{"compound": "hydrogen-passivated (2×1) reconstruction of the germanium (001) surface, outside the reaction site", "system": "reaction GeH2* → Ge* + H2(g) (elimination from an adsorbed fragment; the group's H leaves with one of its own H atoms) bridging neighbouring atoms of two dimers in one row (Ge and Ge), surface supercell of 2.56 nm²", "method": "RPBE//r²SCAN+rVV10", "remark": "not checked against measurements", "reaction energy with products at infinite separation [eV]": 0.28, "pre-desorption reaction energy (to adsorbed products) [eV]": 0.28, "E_des of the gaseous product [eV]": 0.00}